## As diffusing along the Σ11 (113)[1-10] STGB of fcc Rh
r2SCAN meta-GGA results
remark: this method missed its lab check
segregation energy from the Rh lattice interior, most stable bulk site as reference (negative = stable segregation): -0.48 eV